Simulation summary

PBEsol on r²SCAN geometries predicts that the N knock-on in BN (boron nitride) (hexagonal BN structure, bonded to 3 B, 192-atom cell at 0 K, at r2SCAN+rVV10's lattice, kicked about 3° off [11-20], 33° from pointing at a bonded neighbour, on a line that passes 0.1 Å from the N atom 2.5 Å ahead, one trajectory after a recoil of 32.6 eV) (remark: not checked against measurements) has an excess potential energy ΔE_pot over the pristine lattice at the trajectory's highest-energy snapshot of 23.57 eV. r²SCAN molecular dynamics gives a recoiling W atom in WS2 (2H polytype, bonded to 6 S, 150-atom cell at 0 K, at r2SCAN+rVV10's lattice, kicked along [-1 0.52 0.48 0.11], 36° from pointing at a bonded neighbour, on a line that passes 0.9 Å from the W atom 3.0 Å ahead, one trajectory after a recoil of 35.7 eV) a ΔE_pot at 8.61 fs (relative to the pristine crystal) of 3.49 eV, a ΔE_pot at 12.54 fs (relative to the pristine crystal) of 6.44 eV, a ΔE_pot at 18.97 fs (relative to the pristine crystal) of 9.82 eV, a ΔE_pot at 27.6 fs (relative to the pristine crystal) of 14.51 eV, a ΔE_pot at 42.9 fs (relative to the pristine crystal) of 16.78 eV and a ΔE_pot at 62.16 fs (relative to the pristine crystal) of 20.61 eV. r²SCAN molecular dynamics predicts that the As knock-on in ordered In0.5Ga0.5As (CuAu-ordered ZB, first shell 2 Ga and 2 In, 144 atoms per supercell, 0 K, recoil direction roughly 3° from [1-1-1], 66° off the closest bond, b = 2.3 Å from the As atom 3.7 Å downstream, single run, E_R = 10.9 eV) has a ΔE_pot at 675.67 fs (relative to the pristine crystal) of 7.65 eV. RPBE on r²SCAN geometries predicts that a recoiling W atom in WSe2 (2H polytype, bonded to 6 Se, 150-atom cell at 0 K, at r2SCAN+rVV10's lattice, kicked along [-1 0.52 0.48 0.11], 36° from pointing at a bonded neighbour, on a line that passes 0.9 Å from the W atom 3.2 Å ahead, one trajectory after a recoil of 51.4 eV) (remark: not checked against measurements) has an excess potential energy ΔE_pot over the pristine lattice at the trajectory's highest-energy snapshot of 36.85 eV. r²SCAN molecular dynamics gives the O knock-on in InGaZnO4 (indium gallium zinc oxide) (layered Ga/Zn-ordered structure (b < a < c), PKA bonded to 3 In and 1 Zn, 182-atom supercell at 0 K, recoil about 3° off [100], 60° from aiming at a bonded neighbour, passing 0.9 Å from the In atom 3.9 Å ahead, one trajectory after a 14.3 eV recoil) (remark: may depend on the k-points and the cell's size) a ΔE_pot at 2.57 fs (relative to the pristine crystal) of 0.55 eV, a ΔE_pot at 4.29 fs (relative to the pristine crystal) of 1.30 eV, a ΔE_pot at 6.02 fs (relative to the pristine crystal) of 2.18 eV, a ΔE_pot at 8.72 fs (relative to the pristine crystal) of 3.46 eV, a ΔE_pot at 12.56 fs (relative to the pristine crystal) of 5.01 eV and a ΔE_pot at 19.03 fs (relative to the pristine crystal) of 7.58 eV. r²SCAN molecular dynamics predicts that the Mo knock-on in MoS2 (molybdenum(IV) sulfide) (2H polytype (6 S neighbours), 150-atom box at 0 K on the r2SCAN+rVV10 lattice, knock-on velocity parallel to [0.69 0.31 -1 -0.51], 31° from head-on at a bonded neighbour, clearing the S atom 2.1 Å ahead by 1.2 Å, single 22.6 eV knock-on run) has a ΔE_pot at 67.83 fs (relative to the pristine crystal) of 16.03 eV, a ΔE_pot at 101.31 fs (relative to the pristine crystal) of 15.02 eV, a ΔE_pot at 152.15 fs (relative to the pristine crystal) of 17.33 eV, a ΔE_pot at 228.12 fs (relative to the pristine crystal) of 14.69 eV, a ΔE_pot at 339.46 fs (relative to the pristine crystal) of 14.97 eV and a ΔE_pot at 509.32 fs (relative to the pristine crystal) of 12.68 eV. r²SCAN molecular dynamics predicts that a recoiling Si atom in SiO2 (α-quartz structure, bonded to 4 O, 180-atom cell at 0 K, kicked along [-0.06 -0.94 1 0.29], 48° from pointing at a bonded neighbour, on a line that passes 1.2 Å from the O atom 1.1 Å ahead, one trajectory after a recoil of 35.7 eV) has a ΔE_pot at 3.59 fs (relative to the pristine crystal) of 6.19 eV, a ΔE_pot at 5.07 fs (relative to the pristine crystal) of 9.15 eV, a ΔE_pot at 7.46 fs (relative to the pristine crystal) of 11.28 eV, a ΔE_pot at 11.05 fs (relative to the pristine crystal) of 13.77 eV, a ΔE_pot at 17.09 fs (relative to the pristine crystal) of 17.85 eV and a ΔE_pot at 25.19 fs (relative to the pristine crystal) of 21.51 eV. r2SCAN meta-GGA gives the O knock-on in Si2N2O (disilicon dinitride oxide) (sinoite structure, c < b < a, PKA bonded to 2 Si, 200-atom supercell, 0 K, recoil along [-0.15 1 0.99], 64° from the direction to a bonded neighbor, impact parameter 0.7 Å with the O atom 3.3 Å ahead, single trajectory, PKA energy 15.7 eV) (remark: not checked against measurements) an excess potential energy ΔE_pot over the pristine lattice at the trajectory's highest-energy snapshot of 13.22 eV. r2SCAN meta-GGA gives a recoiling Ga atom in GaSb (space group F-43m) (bonded to 4 Sb, 144-atom cell at 0 K, kicked about 3° off [110], 38° from pointing at a bonded neighbour, on a line that passes 0.2 Å from the Ga atom 4.3 Å ahead, one trajectory after a recoil of 8.29 eV) (remark: not checked against measurements) an excess potential energy ΔE_pot over the pristine lattice at the trajectory's highest-energy snapshot of 7.29 eV. r²SCAN molecular dynamics predicts that the Te knock-on in Sb2Te3 (antimony tritelluride) (tetradymite structure, PKA bonded to 6 Sb, 140-atom supercell at 0 K, r2SCAN+rVV10 lattice constants, recoil direction [0.61 -1 0.39 -0.08], 37° off the nearest bond direction, impact parameter 1.6 Å to the Te atom 4.0 Å ahead, single trajectory at a PKA energy of 20.6 eV) has a ΔE_pot at 884.64 fs (relative to the pristine crystal) of 10.42 eV and a ΔE_pot at 1319.64 fs (relative to the pristine crystal) of 8.19 eV. PBEsol on r²SCAN geometries predicts that the In knock-on in InP (indium(III) phosphide) (space group F-43m) (E_PKA = 11.9 eV, single run, coordination 4 P, 144-atom box, 0 K, recoil angle ≈3° to [111] and 3° to a PKA-to-neighbor bond vector, impact parameter b = 0.1 Å for P 2.5 Å ahead) (remark: not checked against measurements) has an excess potential energy ΔE_pot over the pristine lattice at the trajectory's highest-energy snapshot of 8.95 eV. r²SCAN molecular dynamics predicts that a recoiling C atom in SiC (space group P63mc) (4H polytype, on one of the polytype's inequivalent sites, bonded to 4 Si, 192-atom cell at 0 K, kicked about 3° off [10-10], 59° from pointing at a bonded neighbour, on a line that passes 0.7 Å from the Si atom 3.5 Å ahead, one trajectory after a recoil of 32.6 eV) has a ΔE_pot at 270.34 fs (relative to the pristine crystal) of 18.02 eV.